Simulation summary

* HgRb<sub>2</sub>Se [Fm-3m, no. 225]: GGA-PBEsol (remark: without LO-TO splitting) highest Γ-point phonon frequency 88 cm⁻¹
* Al<sub>6</sub>AsP<sub>5</sub> [C222, no. 21], at a pressure of 2 GPa: r2SCAN meta-GGA (remark: without LO-TO splitting) highest Γ-point phonon frequency 464 cm⁻¹